{"formula": "CsRbH2", "sg": "R-3m", "case": "(11-20) surface, 4.4 Å film", "xc": "HSE06@PBE", "electron affinity [eV]": 0.73}
{"formula": "PtNi2Cu2Al5", "sg": "P3m1", "case": "(11-20) surface, 7.9 Å slab", "xc": "PBE", "work function [eV]": 4.38}